Calculated properties

r2SCAN with HSE06 band edges gives a Zn-site vacancy in sphalerite (ZnS) (remark: further charges may be stable) a trap level E_t − E_v (−/2−) of 1.25 eV and a trap depth E_c − E_t (−/2−) of 2.12 eV.
PBE0 predicts that the N-In pair (N_O–In_Ga) in monoclinic Ga₂O₃ (remark: In_Ga–N_O(+4) can rearrange into a lower defect; In_Ga–N_O(+4) has rearranged away from the named sites; In_Ga–N_O(+4) may not be converged; the host may rearrange around In_Ga–N_O(+4)) has a trap level E_t − E_v (4+/+) of 0.92 eV.
r2SCAN+rVV10 with HSE06 band edges gives the Bi self-interstitial in BiI₃ (P3̄1m) (remark: further charges may be stable) a trap level E_t − E_v (3+/+) of 1.71 eV, a trap depth E_c − E_t (3+/+) of 1.18 eV, a trap level E_t − E_v (+/−) of 1.75 eV and a trap depth E_c − E_t (+/−) of 1.13 eV.
DD-RSH-CAM gives a Mg substitutional on Al in In₂AlN₃ (Cmc2₁) (remark: further charges may be stable) a trap level E_t − E_v (0/−) of 0.83 eV and a trap depth E_c − E_t (0/−) of 1.49 eV.
r2SCAN with HSE06 band edges predicts that a S substitutional on F in YInF₆ (Fm3̄m) (remark: further charges may be stable) has a trap level E_t − E_v (3+/2+) of 2.16 eV, a trap depth E_c − E_t (3+/2+) of 6.14 eV, a trap level E_t − E_v (2+/+) of 2.39 eV, a trap depth E_c − E_t (2+/+) of 5.90 eV, a trap level E_t − E_v (+/0) of 3.57 eV and a trap depth E_c − E_t (+/0) of 4.73 eV.
r2SCAN with HSE06 band edges predicts that a Hf substitutional on Ta in Ta₂O₅ (Cm) (at (0.48, 0, 0.45), Wyckoff 2a) has a trap level E_t − E_v (0/−) of 0.91 eV and a trap depth E_c − E_t (0/−) of 3.73 eV.
r2SCAN with HSE06 band edges predicts that a Si substitutional on vanadium in ScVO₄ (Cmcm) (remark: further charges may be stable) has a trap level E_t − E_v (0/−) of 1.39 eV and a trap depth E_c − E_t (0/−) of 3.24 eV.
DD-RSH-CAM predicts that a Zr-on-Mg antisite in Mg₆ZrO₈ (Fm3̄m) (remark: The perfect crystal gains by a distortion that a defect or a carrier set off in another calculation, so it is probably unstable at 0 K, and these numbers are for the undistorted form) has a trap level E_t − E_v (−/2−) of 7.80 eV and a trap depth E_c − E_t (−/2−) of 0.33 eV.
r2SCAN+rVV10 with HSE06 band edges gives a Pm substitutional on Ag in AgInTeSe (Cc) (remark: further charges may be stable; 4f levels left out) a trap level E_t − E_v (2+/0) of 0.88 eV and a trap depth E_c − E_t (2+/0) of 0.04 eV.
r2SCAN with HSE06 band edges gives an O-site vacancy in Ba₃Sc(CO₃)F₇ (Cmcm) (8g site at (0.1, 0.59, 0.25)) (remark: further charges may be stable) a trap level E_t − E_v (2+/+) of 2.53 eV, a trap depth E_c − E_t (2+/+) of 4.62 eV, a trap level E_t − E_v (+/0) of 3.02 eV, a trap depth E_c − E_t (+/0) of 4.13 eV, a trap level E_t − E_v (0/−) of 6.19 eV and a trap depth E_c − E_t (0/−) of 0.96 eV.
DD-RSH-CAM predicts that S vacancy in Mg3SeS2 (Immm) (remark: further charges may be stable) has a trap level E_t − E_v (2+/+) of 2.29 eV, a trap depth E_c − E_t (2+/+) of 1.48 eV, a trap level E_t − E_v (+/0) of 2.65 eV and a trap depth E_c − E_t (+/0) of 1.12 eV.
r2SCAN+rVV10 with HSE06 band edges gives Li on Zn's site in AgZnGaTe3 (Cm) a trap level E_t − E_v (0/−) of 0.03 eV and a trap depth E_c − E_t (0/−) of 0.94 eV.
HSE06 hybrid DFT gives a Ni substitutional on Al in w-AlN a trap level E_t − E_v (+/0) of 0.23 eV, a trap depth E_c − E_t (+/0) of 5.37 eV, a trap level E_t − E_v (0/−) of 2.18 eV, a trap depth E_c − E_t (0/−) of 3.42 eV, a trap level E_t − E_v (−/2−) of 4.74 eV and a trap depth E_c − E_t (−/2−) of 0.86 eV.
r2SCAN with HSE06 band edges gives a Ba-on-Zr antisite in NZP-type BaZr₄(PO₄)₆ (6c site (0, 0, 0.15)) (remark: further charges may be stable) a trap level E_t − E_v (−/2−) of 2.34 eV and a trap depth E_c − E_t (−/2−) of 4.09 eV.
PBE0 predicts that La on Hf's site next to a vacancy of O in monoclinic HfO2 (P21/c) (remark: at or just beyond a band edge in HSE06) has a trap level E_t − E_v (2−/3−) of 6.13 eV and a trap depth E_c − E_t (2−/3−) of 0.32 eV.
HSE06 hybrid DFT predicts that Al on Zn's site in ZnWO4 (P2/c) (remark: further charges may be stable) has a trap level E_t − E_v (+/0) of 3.99 eV and a trap depth E_c − E_t (+/0) of 0.39 eV.
r2SCAN with HSE06 band edges gives a Zn-on-Bi antisite in BiZn₂VO₆ (P1̄) a trap level E_t − E_v (0/−) of 1.24 eV and a trap depth E_c − E_t (0/−) of 2.81 eV.
r2SCAN+rVV10 with HSE06 band edges predicts that a S-on-Hg antisite in ordered Hg₀.₇₅Cd₀.₂₅S (I4̄2m) (at (0, 0, 0), Wyckoff 2a) (remark: further charges may be stable) has a trap level E_t − E_v (2+/+) of 0.23 eV, a trap depth E_c − E_t (2+/+) of 0.58 eV, a trap level E_t − E_v (+/0) of 0.62 eV and a trap depth E_c − E_t (+/0) of 0.20 eV.
HSE06 hybrid DFT predicts that Nb on Zr's site in Sr2Zr3O8 (C2/m) (site 4h at 0 0.26 0.5) (remark: further charges may be stable) has a trap level E_t − E_v (+/0) of 4.06 eV, a trap depth E_c − E_t (+/0) of 1.44 eV, a trap level E_t − E_v (0/−) of 4.79 eV and a trap depth E_c − E_t (0/−) of 0.72 eV.
PBE0 predicts that the Ti-B pair (Ti_Mg–B_Mg) in rock salt MgO (remark: B_Mg–Ti_Mg(-2) has rearranged away from the named sites; the host may rearrange around B_Mg–Ti_Mg(-2); some electrons of B_Mg–Ti_Mg(-2) may be the host's own; B_Mg–Ti_Mg can rearrange into a lower defect) has a trap level E_t − E_v (−/2−) of 6.23 eV.
r2SCAN with HSE06 band edges gives a C substitutional on N in Zr₃O₃N₂ (Cm) (at (0.09, 0, 0.18), Wyckoff 2a) (remark: further charges may be stable) a trap level E_t − E_v (3+/−) of 1.60 eV and a trap depth E_c − E_t (3+/−) of 2.28 eV.
r2SCAN with HSE06 band edges predicts that an O-site vacancy in T-YNbO₄ (remark: further charges may be stable) has a trap level E_t − E_v (2+/+) of 3.24 eV, a trap depth E_c − E_t (2+/+) of 2.22 eV, a trap level E_t − E_v (+/0) of 4.01 eV and a trap depth E_c − E_t (+/0) of 1.44 eV.
HSE06 hybrid DFT predicts that a H interstitial in CaAl₂O₄ (P2₁/m) has a trap level E_t − E_v (+/−) of 3.97 eV and a trap depth E_c − E_t (+/−) of 2.91 eV.
r2SCAN meta-GGA predicts that the vacancy-F pair (V_Sn–F_O) in rutile SnO₂ (remark: the host may rearrange around F_O–v_Sn(+1); the host may rearrange around F_O–v_Sn(0); F_O–v_Sn can rearrange into a lower defect) has a trap level E_t − E_v (+/0) of 0.75 eV.